Calculated properties

According to DFT-PBE, BiAsAl2O6 in Pm has a crystallographic density D_x of 6.173 g cm⁻³, a mean nearest-neighbor separation of 1.879 Å, an average distance between Bi and its 3 nearest neighbours of 2.272 Å and an average distance between As and its 3 nearest neighbours of 1.871 Å.
When HfTiO4 (Pbcn) is measured, the density is 7.21 g/cm³. According to DFT-PBE, HfTiO4 in I41md has a crystallographic density D_x of 6.872 g cm⁻³, a mean nearest-neighbor separation of 1.983 Å, a lattice parameter a of 6.731 Å, a lattice parameter c of 6.195 Å and an average distance between Hf and its 6 nearest neighbours of 2.081 Å.